formula; symmetry; system; method; remark; result
C2HgN2S2; C2/m; -; DFT (LDA); -; hole effective mass (harmonic mean over directions) 0.776 m_0
Ti₂N₂O; P-3m1, #164; -; r2SCAN+D3(BJ); -; hole effective mass (harmonic mean over directions) 0.285 m_0
Ag2MgZrSeS3; Pm; -; TASK; -; hole effective mass (harmonic mean over directions) 0.547 m_0
C₁₀H₁₄O₄Pt; P-1, #2; -; hybrid DFT (HSE06); doubtful; hole effective mass (harmonic mean over directions) 1.952 m_0
CaInAlSe₄; I-4, #82; ε_biax = -2% in the (100) plane; DFT-PBEsol; doubtful; hole effective mass (harmonic mean over directions) 0.532 m_0
Li₃VTe₄; P-43m, #215; -; DFT (r2SCAN); -; hole effective mass (harmonic mean over directions) 1.122 m_0
HfZrSiO₆; P3m1, #156; -; DFT-PBEsol; doubtful; hole effective mass (harmonic mean over directions) 1.302 m_0
IrAlF₆; R-3, #148; -; hybrid DFT (HSE06); doubtful; hole effective mass (harmonic mean over directions) 6.492 m_0
COSe; R3m; +3% biaxial strain in the (10-10) plane; DFT (LDA); doubtful; hole effective mass (harmonic mean over directions) 1.892 m_0
β-Al₂TiO₅; -; +2% [001] uniaxial strain; DFT-PBEsol; -; "hole effective mass (harmonic mean over directions) 1.068 m_0; total energy per atom referenced to zero strain 2.636 meV/atom; stress along the uniaxial loading direction (positive for tension) 4.236 GPa"
RuSbP; Pmn2₁, #31; -; DFT (r2SCAN); doubtful: the gap is so narrow that the bands may be inverted; hole effective mass (harmonic mean over directions) 0.795 m_0
alpha-nitrogen (N); -; external pressure of 2 GPa; HSE06+D3; doubtful: two programs disagree under rev-vdW-DF2; hole effective mass (harmonic mean over directions) 7.990 m_0
Ga2Al4P3Sb3; P-4m2; -3.6% biaxial strain in the (001) plane, other dimensions held; TASK; -; hole effective mass (harmonic mean over directions) 0.244 m_0
KMnCl₃; Pm-3m, #221; ε_biax = -1% in the (111) plane; hybrid DFT (HSE06); doubtful; hole effective mass (harmonic mean over directions) 1.028 m_0
Bi₂SbGaS₆; R3m, #160; external pressure of 6 GPa; HSE06+D3(BJ); doubtful: the gap is so narrow that the bands may be inverted; hole effective mass (harmonic mean over directions) 0.203 m_0
NaAg₃TiTe₄; P-43m, #215; -; DFT-PBEsol; -; hole effective mass (harmonic mean over directions) 0.441 m_0
C13H6S12; P-1; -; r2SCAN+D3(BJ); -; hole effective mass (harmonic mean over directions) 1.251 m_0
GaBr₂; Cm, #8; lattice fixed to that of GaI₂; DFT (r2SCAN); -; hole effective mass (harmonic mean over directions) 2.004 m_0
Al₆Se₅S; P3m1, #156; +3% (0001) biaxial strain, out-of-plane dimension fixed; PBEsol+D3; -; hole effective mass (harmonic mean over directions) 0.626 m_0
IrAuS₄; P2/m, #10; ε_biax = +0.75% in the (001) plane; DFT-PBEsol; -; "hole effective mass (harmonic mean over directions) 0.538 m_0; total energy per atom referenced to zero strain 1.284 meV/atom; half-trace of the in-plane stress tensor (compression negative) 1.486 GPa"
C14H16Cl2N2O6; P-1; +2.4% biaxial strain in the (100) plane, other dimensions held; rVV10; doubtful: the result may have an error that comes from the set-up or the analysis; hole effective mass (harmonic mean over directions) 4.248 m_0
cubic MgO₂; -; -; vdW-DF-C09; doubtful; hole effective mass (harmonic mean over directions) 3.464 m_0
MgAu₂F₈; I422, #97; -; DFT (LDA); -; hole effective mass (harmonic mean over directions) 1.859 m_0
C18H10Se4; P-1; -; rVV10; -; "hole effective mass (harmonic mean over directions) 0.529 m_0; Hill shear modulus 5.74 GPa; Hill-averaged Young's modulus 15.31 GPa; Poisson's ratio (Hill) 0.333"
InB₃N₄; Imm2, #44; -; r2SCAN+D3(BJ); doubtful: the gap is so narrow that the bands may be inverted; hole effective mass (harmonic mean over directions) 0.556 m_0
Cs₂SeCl₂Br₄; I4/mmm, #139; -; DFT (r2SCAN); doubtful; hole effective mass (harmonic mean over directions) 1.121 m_0
C₂H₅O₃Re; P2₁/c, #14; external pressure of 3 GPa; SG4; doubtful; hole effective mass (harmonic mean over directions) 4.800 m_0
RbBrF₂; R-3m, #166; lattice fixed to that of CsBrF₂; SCAN; doubtful: it relaxed to a cell whose proportions differ from the given one's by over 8%; hole effective mass (harmonic mean over directions) 4.023 m_0
ZnSiSb₂; Pna2₁, #33; -; DFT-PBEsol; -; hole effective mass (harmonic mean over directions) 0.111 m_0
C₂₀H₁₇N₃O₃; P1, #1; external pressure of 0.5 GPa; HSE06+D3(BJ); doubtful; hole effective mass (harmonic mean over directions) 3.712 m_0
RbMg4Bi3; P4/mmm; -; PBEsol+D3(BJ); -; hole effective mass (harmonic mean over directions) 0.455 m_0
chloranil (C₆Cl₄O₂); -; external pressure of 3 GPa; HLE16; doubtful; hole effective mass (harmonic mean over directions) 2.686 m_0